First-principles data

CuP$_2$O$_6$ (cupric metaphosphate) (C2/c) was studied in HSE06, where its computed band gap equals 4.74 eV. Pd6Ga2Sb (P-62m) was studied in r2SCAN, where its nearest neighbours (Pd–Ga) equals 2.50 Å and its nearest neighbours (Pd–Sb) equals 2.64 Å. YTa$_3$O$_9$ (P1) was studied in r2SCAN, where its elastic constant (C24) equals 7.0 GPa, its elastic constant (C25) equals 4.0 GPa, its elastic constant (C26) equals 15.5 GPa, its elastic constant (C34) equals 14.7 GPa, its elastic constant (C35) equals 9.9 GPa and its elastic constant (C36) equals -14.1 GPa. Within r2SCAN shifted to the HSE06 gap, AcGaTiO5 (C2/c) is found to have an onset of direct absorption at 1 per μm of 4.66 eV, a computed onset above band gap of 0.18 eV, an onset of direct absorption at 10 per μm of 4.91 eV, a direct absorption at 589 nm of 0.00 per μm and an efficiency of an ideal solar cell 0.5 μm thick by direct absorption of 0.0 %. Within r2SCAN, LuFe2B2 (I4/mmm) is found to have a magnetic moment of 0.66 μB per atom. Sr$_4$CaO$_5$ (I4/m) was studied in r2SCAN, where its bulk modulus equals 97 GPa. Mg$_{14}$AlCrO$_{16}$ (Pmmm) was studied in r2SCAN+U shifted to the HSE06 gap, where its refractive index at 589 nm (along a) equals 1.75, its refractive index at 589 nm (along b) equals 1.68 and its refractive index at 589 nm (along c) equals 1.75. CaTbMo$_2$O$_8$ (I-4) was studied in r2SCAN+U shifted to the HSE06 gap (remark: 4f levels left out), where its computed onset above band gap equals 0.02 eV, its onset of direct absorption at 10 per μm equals 1.73 eV, its direct absorption at 589 nm equals 1.2 per μm and its efficiency of an ideal solar cell 0.5 μm thick by direct absorption equals 17.1 %. Ca4AuGe3 (Pmm2) was studied in r2SCAN, where its nearest neighbours (Ge–Ge) equals 2.57 Å, its nearest neighbours (Au–Ge) equals 2.69 Å, its nearest neighbours (Ca–Ge) equals 3.08 Å and its nearest neighbours (Ca–Au) equals 3.09 Å. CsLi$_2$I$_3$ (P-4m2) was studied in r2SCAN+rVV10, where its electron mass (in the ab plane) equals 0.44 m_e and its electron mass (along c) equals 2.1 m_e. YMnO$_3$ (yttrium manganate) (P2$_1$/m) was studied in r2SCAN+U, where its computed least direct gap equals 2.24 eV. Experimentally, YMnO3 (hexagonal, P63cm) has an optical gap of 1.28 eV (single crystal, 298 K, absorption edge). Ti$_3$Ta (Pmm2) was studied in r2SCAN, where its formation energy equals 0.08 eV per atom. Within r2SCAN, Y3Si2 (P4/mbm) is found to have an interband ε2 (0.5 eV) of 25, an interband ε2 (0.75 eV) of 23, an interband ε2 (1 eV) of 25, an interband ε2 (1.25 eV) of 21, an interband ε2 (1.5 eV) of 17 and an interband ε2 (2 eV) of 16. Within r2SCAN+rVV10, FeN$_2$Se$_2$ (C2/m) is found to have a permittivity at 633 nm (ε1) of 2.4 and a permittivity at 633 nm (ε2) of 7.9. Within r2SCAN, CsGdCr$_2$O$_8$ (P-3m1) is found to have a Curie Weiss temperature of -2.4 K. Within HSE06, Ba$_2$TiTe$_4$ (P2$_1$/m) is found to have a computed band gap of 1.85 eV.